{"formula": "non-crystalline In–Ga–Zn oxide with [In]:[Ga]:[Zn] = 10:1:1", "case": "In atom (bonded to 6 O; 2.72 Å from the defect) at interstitial H (charge -1; as a hydroxyl; nearest metals In at 2.4 Å, In at 2.7 Å, In at 2.8 Å, Ga at 2.9 Å and In at 3.4 Å)", "xc": "r2SCAN", "remark": "such values missed their lab check, which had only other elements; a learned potential made the glass; the structure isn't a minimum in HSE06; it may ionize in a larger cell; metals trap two of the electrons, and in HSE06 such forms are almost never as stable as charge +1; includes a lasting rearrangement of the glass", "¹¹⁵In C_Q [MHz]": -229, "quadrupolar asymmetry": 0.43}
{"formula": "a single Fe adatom at a close-packed step of Nb(110)", "xc": "r²SCAN+rVV10", "remark": "this method missed its lab check on barriers; the adatom is metastable, as it's lower once it enters or rearranges the surface; the program warned about an electronic state; the slab's magnetism may be an artefact", "step-descent barrier by hopping, from the upper step edge [eV]": 1.090, "Ehrlich-Schwoebel (ES) barrier, hopping mechanism, as descent saddle minus terrace saddle [eV]": 0.832}
{"formula": "EtOH adsorbed on GaAs(100)-(2×2), ending in As dimers with one H each", "case": "intact molecule, surface coverage 0.78 nm^-2", "xc": "ωB97M-V//r²SCAN+rVV10", "remark": "not checked against measurements", "electronic adsorption energy ΔE_ads, exothermic negative [eV]": -0.51}
{"formula": "adsorbate-free Ta(110)", "case": "surface Ta atom (bonded to 10 Ta, and to N of the adsorbate; 0.2 Å above the adsorbate-free surface's top heavy atom; one of 2 alike) beside intact adsorbed HfCp(NMe2)3, adsorbed at an areal density of 0.81/nm²", "xc": "r²SCAN ΔSCF on r²SCAN+rVV10 geometries", "remark": "its lab check passed, but had no case like this; partly dissociated, with a bond stretched by over 18%", "Ta 4f7/2 core-level binding energy relative to EF (calibrated against one experimental peak) [eV]": 21.98, "ΔBE(Ta 4f7/2) vs. the substrate peak [eV]": 0.42, "Ta 4f7/2 CLS in the initial-state approximation, relative to the substrate peak [eV]": 0.48, "relaxation contribution to the Ta 4f7/2 chemical shift with respect to the substrate peak [eV]": -0.06}
{"formula": "4H-SiC", "sg": "P63mc", "case": "interstitial H next to interstitial O, net spin 1 μB at charge 0 and 0 μB at charge -1, in a metastable form at charge -1", "xc": "HISS + one-dimensional multiphonon theory with HSE06 coupling", "remark": "one charge is never the lowest (negative U); such values missed their lab check badly, and real capture can be far faster", "σn(T = 300 K) for direct multiphonon capture of an electron at a defect of charge 0 [cm²]": 5.6e-16}
{"formula": "reaction SiH3CH3* → CH3* + SiH3* on Ru/Si-terminated CsCl-type RuSi(110) precovered with 13.4 O per nm²", "case": "cell cross-section 0.97 nm^2", "xc": "harmonic transition-state theory on rev-vdW-DF2", "remark": "this method missed its lab check on clean surfaces' barriers; the surface itself rearranges; the layer rearranges into a lower form than its reference; it may split as it lands; the layer has a lower arrangement that the search missed; counts from the reactant's rearranged layer; the top may be too high, as its layer is in a higher form than the reactant's; may include a further rebuilding of the surface", "log10 k_fwd (s⁻¹) at 200 °C": -30.3, "log10 k_fwd (s⁻¹) at 300 °C": -23.2, "log10 k_fwd (s⁻¹) at 400 °C": -18.2}
{"formula": "bare Cu(111) substrate", "case": "ordered monolayer of the carboxylic acid C8H8O2 (R-COOH → RCOO* + ½ H2, R = benzyl), surface density 3.64 molecules per nm², 1 in each cell", "xc": "BEEF-vdW on rev-vdW-DF2 geometries", "remark": "this kind of calculation missed its lab check; such changes were mostly too negative", "coating-induced work function change [eV]": -0.49}
{"formula": "gas-phase conversion of Sn(CH3)4 to Sn(CH3)3Br via protonolysis by HBr with release of CH4", "xc": "transition-state theory with Eckart tunneling on CCSD(T)//ωB97X-D3(BJ)", "remark": "the same calculation in ωB97M-V missed its lab check on rates; its basis overbinds saddles with such heavy atoms, so the barrier is probably too low", "decadic logarithm of the reaction rate constant in cm³ per molecule per second at 100 °C in the high-pressure limit": -24.3, "decadic logarithm of the reaction rate constant in cm³ per molecule per second at 200 °C in the high-pressure limit": -21.9, "decadic logarithm of the reaction rate constant in cm³ per molecule per second at 300 °C in the high-pressure limit": -20.3, "decadic logarithm of the reaction rate constant in cm³ per molecule per second at 400 °C in the high-pressure limit": -19.1}